Computed values

r2SCAN+rVV10 predicts that a-In0.8W0.2O1.8 (remark: a learned potential made the glass) has a phonon heat capacity C_v(100 K) in the harmonic approximation of 0.161 J/g·K, a phonon heat capacity C_v(150 K) in the harmonic approximation of 0.228 J/g·K, a phonon heat capacity C_v(200 K) in the harmonic approximation of 0.279 J/g·K, a phonon heat capacity C_v(250 K) in the harmonic approximation of 0.316 J/g·K, a phonon heat capacity C_v(300 K) in the harmonic approximation of 0.343 J/g·K and a phonon heat capacity C_v(400 K) in the harmonic approximation of 0.378 J/g·K.
r2SCAN gives Co0.67B0.33 metallic glass (remark: a learned potential made the glass) a phonon heat capacity C_v(100 K) in the harmonic approximation of 0.217 J/g·K, a phonon heat capacity C_v(150 K) in the harmonic approximation of 0.322 J/g·K, a phonon heat capacity C_v(200 K) in the harmonic approximation of 0.392 J/g·K, a phonon heat capacity C_v(250 K) in the harmonic approximation of 0.439 J/g·K, a phonon heat capacity C_v(300 K) in the harmonic approximation of 0.472 J/g·K and a phonon heat capacity C_v(400 K) in the harmonic approximation of 0.512 J/g·K.
r2SCAN+rVV10 predicts that a-Ti0.85Nb0.09Pb0.06O1.985 (remark: a learned potential made the glass) has a phonon heat capacity C_v(100 K) in the harmonic approximation of 0.218 J/g·K, a phonon heat capacity C_v(150 K) in the harmonic approximation of 0.348 J/g·K, a phonon heat capacity C_v(200 K) in the harmonic approximation of 0.451 J/g·K, a phonon heat capacity C_v(250 K) in the harmonic approximation of 0.529 J/g·K, a phonon heat capacity C_v(300 K) in the harmonic approximation of 0.587 J/g·K and a phonon heat capacity C_v(400 K) in the harmonic approximation of 0.661 J/g·K.
r2SCAN+rVV10 gives a-SiAlBOxNy (Si:Al:B = 65:30:5, O:N = 44:56) (remark: a learned potential made the glass) a phonon heat capacity C_v(500 K) in the harmonic approximation of 0.984 J/g·K and a phonon heat capacity C_v(600 K) in the harmonic approximation of 1.05 J/g·K.
r2SCAN gives Co0.42Fe0.27Ta0.18Ni0.13 metallic glass (remark: a learned potential made the glass) a phonon heat capacity C_v(100 K) in the harmonic approximation of 0.182 J/g·K, a phonon heat capacity C_v(150 K) in the harmonic approximation of 0.239 J/g·K, a phonon heat capacity C_v(200 K) in the harmonic approximation of 0.266 J/g·K, a phonon heat capacity C_v(250 K) in the harmonic approximation of 0.281 J/g·K, a phonon heat capacity C_v(300 K) in the harmonic approximation of 0.290 J/g·K and a phonon heat capacity C_v(400 K) in the harmonic approximation of 0.299 J/g·K.
r2SCAN+rVV10 predicts that a-Hf0.52Si0.28La0.14Ti0.06O1.93 (remark: a learned potential made the glass) has a phonon heat capacity C_v(100 K) in the harmonic approximation of 0.141 J/g·K, a phonon heat capacity C_v(150 K) in the harmonic approximation of 0.210 J/g·K, a phonon heat capacity C_v(200 K) in the harmonic approximation of 0.265 J/g·K, a phonon heat capacity C_v(250 K) in the harmonic approximation of 0.308 J/g·K, a phonon heat capacity C_v(300 K) in the harmonic approximation of 0.340 J/g·K and a phonon heat capacity C_v(400 K) in the harmonic approximation of 0.384 J/g·K.
r2SCAN+rVV10 gives a-In0.55Ga0.17Zn0.17Si0.11O1.47 (remark: a learned potential made the glass) a phonon heat capacity C_v(500 K) in the harmonic approximation of 0.487 J/g·K and a phonon heat capacity C_v(600 K) in the harmonic approximation of 0.503 J/g·K.
r2SCAN gives Zr0.62Si0.38 metallic glass (remark: a learned potential made the glass) a phonon heat capacity C_v(500 K) in the harmonic approximation of 0.358 J/g·K and a phonon heat capacity C_v(600 K) in the harmonic approximation of 0.362 J/g·K.
r2SCAN gives Fe0.56Nb0.16Si0.16P0.12 metallic glass (remark: a learned potential made the glass) a phonon heat capacity C_v(500 K) in the harmonic approximation of 0.440 J/g·K and a phonon heat capacity C_v(600 K) in the harmonic approximation of 0.445 J/g·K.
r2SCAN+rVV10 predicts that a-Si0.64Al0.25P0.11O1.93 (remark: a learned potential made the glass) has a phonon heat capacity C_v(100 K) in the harmonic approximation of 0.266 J/g·K, a phonon heat capacity C_v(150 K) in the harmonic approximation of 0.418 J/g·K, a phonon heat capacity C_v(200 K) in the harmonic approximation of 0.547 J/g·K, a phonon heat capacity C_v(250 K) in the harmonic approximation of 0.654 J/g·K, a phonon heat capacity C_v(300 K) in the harmonic approximation of 0.745 J/g·K and a phonon heat capacity C_v(400 K) in the harmonic approximation of 0.881 J/g·K.
r2SCAN gives Co0.66B0.1P0.24 metallic glass (remark: a learned potential made the glass) a phonon heat capacity C_v(500 K) in the harmonic approximation of 0.496 J/g·K and a phonon heat capacity C_v(600 K) in the harmonic approximation of 0.505 J/g·K.
r2SCAN+rVV10 predicts that a-Si–N (45 at.% Si and 55 at.% N, 2.443 g/cm3) (remark: a learned potential made the glass) has a phonon heat capacity C_v(100 K) in the harmonic approximation of 0.174 J/g·K, a phonon heat capacity C_v(150 K) in the harmonic approximation of 0.331 J/g·K, a phonon heat capacity C_v(200 K) in the harmonic approximation of 0.479 J/g·K, a phonon heat capacity C_v(250 K) in the harmonic approximation of 0.607 J/g·K, a phonon heat capacity C_v(300 K) in the harmonic approximation of 0.713 J/g·K and a phonon heat capacity C_v(400 K) in the harmonic approximation of 0.869 J/g·K.